DFT results

crystal & space group & system & functional & remark & result & observed \\
\hline
calcium copper silicide CaCu$_2$Si$_2$ & I4/mmm, tetragonal & (101) face & r2SCAN meta-GGA & - & E$_{surf}$ 1.3 J/m² & - \\
LaAsO$_4$ & I4$_1$/amd, tetragonal & - & a learned potential, quasi-harmonic to first order, on a structure that the potential relaxed and DFT didn't & - & orientationally averaged coefficient of linear thermal expansion α at 300 K from a machine-learned interatomic potential 2.9 ×10⁻⁶ K⁻¹; linear thermal expansivity α averaged over 300–1000 K with a machine-learned force field 3.7 ×10⁻⁶ K⁻¹; thermodynamic Grüneisen parameter at 300 K computed with a machine-learned interatomic potential 0.49; MLIP-predicted isochoric thermal pressure coefficient at 300 K 1.03 MPa/K; a-axis CTE at 300 K (MLIP) 1.4 ×10⁻⁶ K⁻¹; MLIP-predicted axial thermal expansion coefficient α$_b$ at 300 K 1.4 ×10⁻⁶ K⁻¹ & - \\
Rb$_2$CdSiTe$_4$ & C2, monoclinic & (110) face & r²SCAN+rVV10 & - & E$_{surf}$ 0.2 J/m² & - \\
tin oxide SnO & P2$_1$2$_1$2$_1$, orthorhombic & wavelength: 580, thickness: 500, diameter: 5, bias: 0, gap: HSE06, bands: semilocal & AMSET (on r²SCAN's bands) & - & μ$_e$ in the photodiode 145.1 cm²/(V s); mobility μ$_p$ of holes in the photodiode material 100.9 cm²/(V s) & - \\
marshite (CuI) & - & (100) face & r²SCAN+rVV10 & - & ionization potential 5.2 eV & CuI (F-43m): ionisation energy 6 eV (photoemission threshold) \\
Sc2SnS4 & Pnma & - & HSE06 hybrid DFT & - & calculated minimum vertical gap between the valence and conduction bands 1.90 eV & - \\
DyBi$_2$O$_4$Cl & P4/mmm, tetragonal & (001) face & r2SCAN meta-GGA & may be polar & E$_{surf}$ 1.1 J/m² & - \\
CrIrTeO$_6$ & P4$_2$nm, tetragonal & (101) face & r2SCAN meta-GGA & - & E$_{surf}$ 1.2 J/m² & - \\